GaIn6N2As5 [R3m, No. 160], V_As^0 (site 2 of 5), 42-atom cell | r2SCAN meta-GGA | average outward breathing displacement of the defect's nearest neighbours -0.196 Å | maximum displacement of a host atom from its unrelaxed position 0.428 Å
Ca8As5S [I-4, No. 82], V_As^0 (site 1 of 2), 28-atom cell | r2SCAN meta-GGA | average outward breathing displacement of the defect's nearest neighbours 0.113 Å | maximum displacement of a host atom from its unrelaxed position 0.172 Å
HfSnS2Te2 [P3m1], neutral Te vacancy (site 2 of 4), 36-atom cell | r²SCAN+D3(BJ) | average outward breathing displacement of the defect's nearest neighbours 0.275 Å | maximum displacement of a host atom from its unrelaxed position 0.297 Å
FeMn2As [F-43m, No. 216], V_Mn^0 (next to 4 As and 4 Mn), 32-atom cell | DFT (PBEsol) (remark: doubtful) | average outward breathing displacement of the defect's nearest neighbours -0.096 Å | maximum displacement of a host atom from its unrelaxed position 0.105 Å
Fe3Co4Pt [I4/mmm], neutral Pt-on-Co antisite, 32-atom cell | DFT (PBEsol) (remark: doubtful: the result may have an error that comes from the set-up or the analysis) | average outward breathing displacement of the defect's nearest neighbours 0.048 Å
Mo3TiS4Se4 [P3m1, No. 156], V_S^0 (site 1 of 4), 36-atom cell | r²SCAN+D3(BJ) | average outward breathing displacement of the defect's nearest neighbours 0.031 Å | maximum displacement of a host atom from its unrelaxed position 0.132 Å
Rh2ZrHf3 [P4/mmm, No. 123], V_Rh^0, 24-atom cell | r2SCAN meta-GGA | average outward breathing displacement of the defect's nearest neighbours -0.026 Å | maximum displacement of a host atom from its unrelaxed position 0.051 Å
La4Sb3O4 [C2, No. 5], V_O^0 (site 2 of 3), 33-atom cell | DFT (PBEsol) | average outward breathing displacement of the defect's nearest neighbours 0.200 Å | maximum displacement of a host atom from its unrelaxed position 0.210 Å
Zn3CdMg2Te6 [P1, No. 1], V_Zn^0 (site 2 of 3), 24-atom cell | r2SCAN meta-GGA | average outward breathing displacement of the defect's nearest neighbours -0.008 Å | maximum displacement of a host atom from its unrelaxed position 0.114 Å
Nb14WRh [Cmmm], neutral W-on-Nb antisite (site 4 of 6), 32-atom cell | r2SCAN meta-GGA | average outward breathing displacement of the defect's nearest neighbours -0.026 Å | maximum displacement of a host atom from its unrelaxed position 0.044 Å
InAuHf [I4/mmm, No. 139], V_In^0, 30-atom cell | r2SCAN meta-GGA | average outward breathing displacement of the defect's nearest neighbours -0.105 Å | maximum displacement of a host atom from its unrelaxed position 0.522 Å
CuSc5S8 [F-43m, No. 216], Cu_S^0 (next to 1 Cu and 3 Sc), 28-atom cell | r2SCAN meta-GGA | average outward breathing displacement of the defect's nearest neighbours 0.170 Å | maximum displacement of a host atom from its unrelaxed position 0.456 Å
Mo9NiSi6 [C2], neutral Mo vacancy (6-fold site), 32-atom cell | r2SCAN meta-GGA | average outward breathing displacement of the defect's nearest neighbours -0.216 Å | maximum displacement of a host atom from its unrelaxed position 0.283 Å
SnHfO4 [P-421m, No. 113], V_O^0 (next to 1 Hf and 2 Sn), 24-atom cell | r2SCAN meta-GGA | average outward breathing displacement of the defect's nearest neighbours -0.053 Å | maximum displacement of a host atom from its unrelaxed position 0.256 Å
Cu9Ni3Pt4 [Amm2, No. 38], V_Ni^0 (next to 7 Cu, 1 Ni and 4 Pt), 32-atom cell | r2SCAN meta-GGA | average outward breathing displacement of the defect's nearest neighbours -0.018 Å | maximum displacement of a host atom from its unrelaxed position 0.054 Å
RbScTe2 [R3m], neutral Rb vacancy, 28-atom cell | r2SCAN meta-GGA | average outward breathing displacement of the defect's nearest neighbours -0.005 Å | maximum displacement of a host atom from its unrelaxed position 0.130 Å
In2ZnNiRh4 [P4/mmm, No. 123], In_Zn^0, 32-atom cell | r2SCAN meta-GGA | average outward breathing displacement of the defect's nearest neighbours 0.035 Å | maximum displacement of a host atom from its unrelaxed position 0.035 Å
Ga8P3As2Sb3 [P3m1], neutral Ga-on-Sb antisite (site 3 of 3), 48-atom cell | r2SCAN meta-GGA | average outward breathing displacement of the defect's nearest neighbours -0.170 Å | maximum displacement of a host atom from its unrelaxed position 0.199 Å
Te2Se [R3m], neutral Te vacancy (6-fold site), 48-atom cell | r²SCAN+D3(BJ) | average outward breathing displacement of the defect's nearest neighbours -0.408 Å | maximum displacement of a host atom from its unrelaxed position 2.555 Å
ZnMg11Ba [C2/m, No. 12], V_Ba^0, 52-atom cell | r2SCAN meta-GGA | average outward breathing displacement of the defect's nearest neighbours -0.014 Å | maximum displacement of a host atom from its unrelaxed position 0.091 Å
Hg2Zn5S6Se [P1], neutral Hg vacancy (next to 2 S and 2 Se), 28-atom cell | r2SCAN meta-GGA | average outward breathing displacement of the defect's nearest neighbours -0.405 Å | maximum displacement of a host atom from its unrelaxed position 0.860 Å
SnGa2Y5 [Fmmm, No. 69], V_Y^0 (3-fold site), 32-atom cell | r2SCAN meta-GGA | average outward breathing displacement of the defect's nearest neighbours 0.043 Å | maximum displacement of a host atom from its unrelaxed position 0.382 Å
Ga2In2P3As [Amm2, No. 38], P_In^0, 32-atom cell | r2SCAN meta-GGA | average outward breathing displacement of the defect's nearest neighbours -0.106 Å | maximum displacement of a host atom from its unrelaxed position 0.340 Å
Cd6MgSe6Te [R3m, No. 160], V_Cd^0 (site 5 of 6), 42-atom cell | r2SCAN meta-GGA | average outward breathing displacement of the defect's nearest neighbours -0.154 Å | maximum displacement of a host atom from its unrelaxed position 0.212 Å